Calculated properties

Within r2SCAN ΔSCF, an O atom (neighbours Zn at 1.95 Å (which has 4 O), Zn at 1.96 Å (3 O), Zn at 2.05 Å (3 O), In at 2.13 Å (5 O); 3.35 Å from the defect) at an O vacancy (charge 0; the missing O was bonded to 1 In and 2 Zn; nearest metals Zn at 1.6 Å, In at 1.8 Å, Zn at 2.1 Å, Zn at 3.8 Å and In at 4.0 Å) in low-density amorphous InGaZnO4 (5.24 g/cm³) (remark: not checked against measurements; a learned potential made the glass) is found to have an O 1s core-level binding energy shift relative to the O average in the defect-free film of 0.13 eV. Within PBEsol ΔSCF on r2SCAN+rVV10 geometries, an O atom (bonded to C and Al; accepting an H bond from O; one of 2 alike) of intact adsorbed Al(OMe)3 on α-cristobalite SiO2(101) with 4.9 single silanols per nm² (coverage 0.61 per nm²) (remark: not checked against measurements) is found to have a core-level O 1s binding-energy shift (relative to O bonded to C and Al in gaseous Al(OMe)3) of -0.54 eV. An O atom (bonded to 2 Si at 1.62 to 1.63 Å with an angle of 128°; 2.9 Å from the defect's centre; 2.1 Å into the amorphous SiO2 from the interface) at an O dangling bond (backed by one Si) with F in place of the O (charge 0; 3.9 Å into the amorphous SiO2 from the interface) in a stack of SiO2 on Si(001) was studied in PBEsol ΔSCF on HSE06 geometries (remark: atoms' shifts narrowly missed their lab check; one small model of the interface), where its XPS binding-energy shift of O 1s from the same atom's defect-free value equals -0.27 eV, its O 1s core-level shift in the initial-state approximation, with respect to the same atom in the absence of the defect equals -0.34 eV and its screening part of the defect-induced O 1s core-level shift (same atom, with vs. without the defect) equals 0.07 eV.